{"compound": "amorphous In-Ga-Zn oxide (In:Ga:Zn = 1:1:4)", "system": "O atom (of those within 4 Å) whose 1s level changes most at an O vacancy (charge +2)", "method": "r2SCAN ΔSCF", "remark": "not checked against measurements; a learned potential made the glass; without the cell's charged background, about 0.2 eV higher per unit of positive charge; some sites include a lasting rearrangement of the glass", "core-level O 1s binding-energy shift (relative to its element's mean in the defect-free film, mean over 24 sites) [eV]": 0.38, "core-level O 1s binding-energy shift (relative to its element's mean in the defect-free film, lowest of 24 sites) [eV]": -0.69, "core-level O 1s binding-energy shift (relative to its element's mean in the defect-free film, highest of 24 sites) [eV]": 1.28, "core-level O 1s binding-energy shift (relative to its element's mean in the defect-free film, mean over the 4 sites where it's bonded to 1 Ga and 3 Zn) [eV]": 0.61, "core-level O 1s binding-energy shift (relative to its element's mean in the defect-free film, mean over the 5 sites where it's bonded to 1 In, 1 Ga and 1 Zn) [eV]": 0.20, "core-level O 1s binding-energy shift (relative to its element's mean in the defect-free film, mean over the 4 sites where it's bonded to 4 Zn) [eV]": 0.34}